Calculated properties

We ran CCSD(T)//ωB97X-D3(BJ) on dissociative electron attachment to gas-phase TiH2 yielding TiH⁻ + H (remark: not checked against measurements) and found that its thermochemical threshold energy at 0 K is 1.96 eV.

We ran HSE06 on r²SCAN geometries on an O vacancy (charge +1; the missing O was bonded to 2 In and 2 Zn; nearest metals In at 2.2 Å, Zn at 2.4 Å, In at 2.5 Å, Zn at 2.6 Å and Ga at 3.7 Å) in amorphous InGaZnO4 of low density (5.24 g/cm³) (remark: not checked against measurements; a learned potential made the glass; this form is never the stable one in HSE06) and found that its standard deviation of the whole ESR pattern from In, Ga and H hyperfine splittings is 325.2 mT, its standard deviation of the whole ESR pattern from In, Ga and H hyperfine splittings (without the nucleus that adds most) is 192.7 mT and its participation ratio of the spin (as a share of a cell of about 170 atoms) is 0.046.

When a wurtzite-phase Al0.67Sc0.33N(0001) layer between two platinum (111) contacts held at the same potential (8 cation planes thick, ordered alloy with zigzag chains of the rarer cation, fcc Pt strained to fit the film, abrupt single-domain model, with Al in place of all the outermost cations at its top interface, polarized away from the top interface) is calculated with TASK on r²SCAN+rVV10 geometries (remark: the same calculation in HSE06 missed its lab check), the electron barrier (interface that the polarization points away from) is 2.47 eV, the electron barrier (interface that the polarization points toward) is 2.69 eV, the hole barrier (interface that the polarization points away from) is 1.48 eV and the hole barrier (interface that the polarization points toward) is 1.26 eV.

We ran r²SCAN+rVV10 on Al0.83Sc0.17N in the flat-layer P6_3/mmc-type hexagonal structure (planarity imposed), 2.08% of cation sites occupied by Y (fully relaxed Al39Sc8YN48 supercell, one special quasi-random structure) and found that its effective coordination number of Al is 4.6, its mean bond length of Al is 1.966 Å, its effective coordination number of Y is 4.9, its mean bond length of Y is 2.179 Å, its effective coordination number of Sc is 4.9 and its mean bond length of Sc is 2.092 Å.

When a C atom (in C3H9Al; bonded to 3 H and Al; C-Al 2.03 Å) of the adsorbed product of the step O-SiMe3* + Al2Me6 → O-Al2Me5* + SiMe4 (earlier: SiMe3(NMe2) binds at O-H and loses NMe2 as HNMe2) on SiO2(101) (α-cristobalite, single SiOH: 4.9 nm⁻²) (coverage = 0.61/nm2) is calculated with r²SCAN+rVV10 (remark: the product may have lower forms), the shortest bond length C-H is 1.09 Å, the longest bond length C-H is 1.10 Å and the height above the adsorbate-free surface's top heavy atom is 1.2 Å.

When a Ga atom (with a share of the trapped electrons; neighbours O at 1.84, 1.89 and 1.98 Å; nearest metal Zn at 2.45 Å; 2.1 Å from the defect) at an O vacancy (charge 0; the missing O was bonded to 1 In, 1 Ga and 2 Zn; nearest metals Zn at 1.8 Å, Ga at 2.1 Å, In at 2.5 Å, Zn at 2.6 Å and Zn at 2.9 Å) in In-Ga-Zn oxide (amorphous, 1:1:2 metal atomic ratio) is calculated with r²SCAN (remark: a learned potential made the glass), the gain of s electrons in the atom's sphere (relative to the same atom without the defect) is 0.11.

When the product complex of the gas-phase silylation MoCp(CO)2(NO) + SiH4 → Mo(SiH3)(CO)2(NO) + CpH (S = 0) is calculated with ωB97X-D3(BJ), the H-C distance (bond that the reaction forms) is 1.10 Å and the H-C Mayer bond order (bond that the reaction forms) is 0.94.

We ran r²SCAN+rVV10 on a Pca2_1 ZrO2 (111) slab in vacuum (10 cation layers) (polar along c, both faces bare) (remark: not checked against measurements; includes the effect of the field from its faces' net charge) and found that its excess energy per surface area (mean of both faces, relative to the crystal) is 1.743 J/m² and its energy relative to the bulk monoclinic (P21/c) phase is 283.7 meV per cation.